- freestanding (101)-oriented monoclinic Hf₀.₅Zr₀.₅O₂ (P21/c) thin film with a thickness of 8 cation layers, hafnium and zirconium occupying alternate planes, 3 H₂O added to each face of the 41 Å² cell: r2SCAN+rVV10 (remark: not checked against measurements) CN_eff (cation layer 1 from the surface, two-face average) 6.3, CN_eff (cation layer 2 from the surface, two-face average) 6.65, CN_eff (cation layer 3 from the surface, two-face average) 6.7, CN_eff (cation layer 4 from the surface, two-face average) 6.7